First-principles data

With DFT (r2SCAN), we obtain for AuBa on a-SiO2 (remark: a learned potential made the glass) an effective work function of 2.91 eV, a work function of the parted electrode of 2.31 eV and a unrelaxed work of separation of 1.99 J/m².

With DFT (r2SCAN), we obtain for CoNb on a-SiO2 (remark: a learned potential made the glass) an effective work function of 3.87 eV, a work function of the parted electrode of 3.86 eV and a unrelaxed work of separation of 1.73 J/m².

With DFT (r2SCAN), we obtain for BaTi on a-ZrO2 (remark: a learned potential made the glass; this method failed a lab check: effective work function on HfO₂) an effective work function of 3.55 eV.

Calculations on Mo3Sc on a-ZrO2 with DFT (r2SCAN) (remark: a learned potential made the glass; this method failed a lab check: effective work function on HfO₂) yield an effective work function of 3.70 eV.